Computed values

Compound  Case  Theory  Remark  Core-level Ga 2p binding-energy shift (relative to its element's mean in the defect-free film) [eV]
amorphous InGaZnO4 of low density (5.53 g/cm³)  Ga atom (neighbours O at 1.80, 1.84 and 1.87 Å; H at 1.72 Å; nearest metal In at 3.15 Å; 1.72 Å from the defect) at an O vacancy holding one H (charge -1; as H on metal; the missing O was bonded to 2 In, 1 Ga and 1 Zn; nearest metals Zn at 1.9 Å, Ga at 2.0 Å, In at 2.6 Å, In at 2.8 Å and Ga at 3.2 Å)  LAK ΔSCF on r2SCAN geometries  not checked against measurements; a learned potential made the glass; metals trap two of the electrons, and in HSE06 such forms are almost never as stable as charge +1; without the cell's charged background, about 0.2 eV higher per unit of positive charge  0.25
am-Ga2O3  Ga atom (neighbours O at 1.81, 1.86, 1.88 and 1.96 Å; nearest metal Ga at 3.17 Å; 2.65 Å from the defect) at interstitial H (charge +1; as a hydroxyl; nearest metals Ga at 2.3 Å, Ga at 2.6 Å, Ga at 2.7 Å, Ga at 2.8 Å and Ga at 2.9 Å)  HSE06 ΔSCF on r2SCAN geometries  not checked against measurements; a learned potential made the glass; includes a lasting rearrangement of the glass; without the cell's charged background, about 0.2 eV higher per unit of positive charge  0.77